cubic MgYCu$_2$ (Fm$\bar{3}$m); HISS (remark: without LO-TO splitting); highest zone-center phonon 231 cm⁻¹
hexagonal Pd$_2$AuZn$_6$ (P$\bar{6}$2m); DFT (PBEsol) (remark: without LO-TO splitting); highest zone-center phonon 206 cm⁻¹